Calculated properties

formula, space group, functional, surface energy [J/m²]
(110)-oriented BiCu2O4 surface, "I4_1/a, #88", r2SCAN meta-GGA, 0.88